Computed values

Task: estimate the r2SCAN+rVV10 result for rhombohedral Sc4Sr3O9 (R32).
Answer: shear modulus 65 GPa and Young's modulus 168 GPa

Task: estimate the r2SCAN+rVV10 result for monoclinic Ti3PbO7 (P21/m).
Answer: shear modulus 75 GPa and Young's modulus 194 GPa

Task: estimate the r2SCAN result for Sc4Os7Ge6 (Im-3m).
Answer: shear modulus 91 GPa and Young's modulus 237 GPa

Q: What does r2SCAN+rVV10 give for Zn2SiTe4 (I-42m)?
A: The shear modulus is 20 GPa and the Young's modulus is 52 GPa.

Task: estimate the r2SCAN result for TaIrSi (Pnma).
Answer: shear modulus 139 GPa and Young's modulus 358 GPa

Q: What does r2SCAN give for GdCr2Ge2C (P4/mmm)?
A: The shear modulus is 85.8 GPa and the Young's modulus is 213 GPa.

Q: What does r2SCAN+rVV10 give for rhombohedral BiKTe2 (R-3m)?
A: The shear modulus is 18 GPa and the Young's modulus is 44 GPa.

Task: estimate the r2SCAN result for orthorhombic Ti4SiC2 (Cmcm).
Answer: shear modulus 123 GPa and Young's modulus 304 GPa

Task: estimate the r2SCAN result for Ta5Ga3 (I4/mcm).
Answer: shear modulus 110 GPa and Young's modulus 278 GPa

Q: What does r2SCAN give for hexagonal Zr4AlN3 (P63/mmc)?
A: The shear modulus is 123 GPa and the Young's modulus is 303 GPa.

Task: estimate the r2SCAN result for Mg4ZnO5 (I4/m).
Answer: shear modulus 120 GPa and Young's modulus 293 GPa

Q: What does PBEsol give for hexagonal GaNiV (P63/mmc)?
A: The shear modulus is 78 GPa and the Young's modulus is 203 GPa.

Q: What does r2SCAN give for La2Pt2O7 (Fd-3m)?
A: The shear modulus is 78 GPa and the Young's modulus is 206 GPa.

Q: What does r2SCAN+U give for Zn2V4O9 (C2/c)?
A: The shear modulus is 50 GPa and the Young's modulus is 130 GPa.

Task: estimate the r2SCAN result for tetragonal Th2LaSi6 (I41/amd).
Answer: shear modulus 41 GPa and Young's modulus 108 GPa

Q: What does r2SCAN give for orthorhombic Ga6Fe6Nd (Immm)?
A: The shear modulus is 68 GPa and the Young's modulus is 168 GPa.

Task: estimate the r2SCAN result for tetragonal FeBa3SbO7 (I4mm).
Answer: shear modulus 55 GPa and Young's modulus 140 GPa

Task: estimate the r2SCAN+rVV10 result for orthorhombic ZrAsTe (Immm).
Answer: shear modulus 65.8 GPa and Young's modulus 158 GPa

Q: What does r2SCAN give for orthorhombic Fe4Mn (Fmmm)?
A: The shear modulus is 47 GPa and the Young's modulus is 123 GPa.

Task: estimate the r2SCAN+rVV10 result for orthorhombic In5P3S3 (Pmm2).
Answer: shear modulus 18 GPa and Young's modulus 46 GPa

Q: What does r2SCAN give for triclinic WSrN3 (P1)?
A: The shear modulus is 60 GPa and the Young's modulus is 154 GPa.

Task: estimate the r2SCAN result for spinel Mn2MgO4 (I41/amd).
Answer: shear modulus 59 GPa and Young's modulus 156 GPa

Q: What does r2SCAN give for hexagonal Al4SiC4 (P63mc)?
A: The shear modulus is 136 GPa and the Young's modulus is 325 GPa.

Q: What does r2SCAN give for Mo2NiB2 (Immm)?
A: The shear modulus is 196 GPa and the Young's modulus is 486 GPa.

Q: What does r2SCAN give for hexagonal CrN2 (P63/mmc)?
A: The shear modulus is 250 GPa and the Young's modulus is 603 GPa.

Task: estimate the r2SCAN result for tetragonal SnAu2Pd5 (I4/mmm).
Answer: shear modulus 48 GPa and Young's modulus 133 GPa

Experiment gives Pd (cubic, Fm-3m) a shear modulus of 46.15 GPa (298 K). Experiment gives Pd (fcc, Fm-3m) a Young's modulus of 115 GPa (293 K, static).
Q: What does r2SCAN give for face-centered cubic Pd (spin-paired calculation)?
A: The shear modulus is 40.9 GPa and the Young's modulus is 114 GPa.

Q: What does r2SCAN give for ScZr3N4 (C2/m)?
A: The shear modulus is 167 GPa and the Young's modulus is 410 GPa.

Task: estimate the r2SCAN result for hexagonal Nb2MgB6 (P6/mmm).
Answer: shear modulus 186 GPa and Young's modulus 437 GPa

Q: What does r2SCAN+rVV10 give for tetragonal ordered InAs0.5P0.5 (P-4m2)?
A: The shear modulus is 31 GPa and the Young's modulus is 80 GPa.

Task: estimate the r2SCAN result for hexagonal Hf3GeC2 (P63/mmc).
Answer: shear modulus 130 GPa and Young's modulus 316 GPa

Task: estimate the r2SCAN+rVV10 result for rhombohedral Cu3K3As2 (R-3m).
Answer: shear modulus 14 GPa and Young's modulus 37 GPa